Computed values

Compound  System  Functional  Remark  Result
subsurface interstitial H under the Pd(100) surface  1.6 H atoms/nm², most stable site 2.15 to 4.3 Å deep  BEEF-vdW on rescaled rev-vdW-DF2 geometries  -  energy change per hydrogen atom absorbed from H₂ gas (negative if energy is released) 0.13 eV
subsurface S_i in NiSi₂(111) (Si termination)  2.0 sulfur atoms per nm², in the most stable of the sites lying up to 2.58 Å under the surface  RPBE on rescaled rev-vdW-DF2 geometries  the same calculation in rev-vdW-DF2 missed its lab check on pure metals; a host atom moved far off its site; metastable, as a structure with a displaced host atom lies lower  absorption energy (S referenced to gas-phase H₂S − H₂, negative = exothermic) 3.25 eV; ΔE relative to on-surface S 3.80 eV
interstitial P in the Mo(110) subsurface  1.8 phosphorus atoms per nm², in the most stable of the sites lying up to 2.15 Å under the surface  r2SCAN+rVV10 on rescaled rev-vdW-DF2 geometries  the same calculation in rev-vdW-DF2 missed its lab check on pure metals; metastable, as a structure with a displaced host atom lies over 1 eV lower  formation energy of absorbed P from gas-phase PH₃ with 3/2 H₂(g) as by-product (negative means exothermic) 4.26 eV; ΔE relative to on-surface P 6.80 eV
Cl at a subsurface interstitial site of the Al-terminated γ-phase TiAl(110) surface  indices of the four-atom cell, 1.5 Cl atoms/nm², most stable site 2.15 to 5 Å deep  rev-vdW-DF2  this method missed its lab check on pure metals; metastable, as a structure with a displaced host atom lies lower  ΔE_abs(Cl) vs. HCl(g) − ½ H₂(g) (< 0 exothermic) 2.77 eV; ΔE relative to on-surface Cl 4.15 eV
N absorbed interstitially just beneath the NiSi(010) surface with Ni/Si termination  b < a < c setting, N coverage 1.7 nm⁻², lowest-energy site 2.15–4.3 Å deep  rev-vdW-DF2  this method missed its lab check on pure metals; run without spin, though it may be magnetic  formation energy of absorbed N from gas-phase NH₃ with 3/2 H₂(g) as by-product (negative means exothermic) 2.37 eV; ΔE relative to on-surface N 2.58 eV